{"formula": "Ca4 Cu3 P5 Zn2", "sg": "P6_3/mmc", "case": "holes in the valence band", "xc": "HSE06 + SOC", "(S²σ/τ)_max at T = 300 K [×10¹⁰ W/(m K² s)]": 6.0, "(S²σ/τ)_max at T = 600 K [×10¹⁰ W/(m K² s)]": 12, "(S²σ/τ)_max at T = 900 K [×10¹⁰ W/(m K² s)]": 19}
{"formula": "As4 Ge1 Se7", "sg": "P-3m1", "case": "electrons in the conduction band", "xc": "HSE06 + SOC", "max. power factor/τ (Seebeck magnitude ≥ 100 μV/K, T = 300 K) [×10¹⁰ W/(m K² s)]": 2.2}
{"formula": "Zn7P10", "sg": "Fdd2", "case": "electrons", "xc": "r2SCAN + SOC", "(S²σ/τ)_max at T = 600 K [×10¹⁰ W/(m K² s)]": 20, "(S²σ/τ)_max at T = 900 K [×10¹⁰ W/(m K² s)]": 31}
{"formula": "H6 O12 P3 Sc1", "sg": "R3c", "case": "holes in the valence band", "xc": "r2SCAN + SOC", "remark": "The holes are so heavy that they may hop rather than move in bands, which the calculation assumes", "(S²σ/τ)_max at T = 300 K [×10¹⁰ W/(m K² s)]": 5.5, "(S²σ/τ)_max at T = 600 K [×10¹⁰ W/(m K² s)]": 6.2, "(S²σ/τ)_max at T = 900 K [×10¹⁰ W/(m K² s)]": 6.0}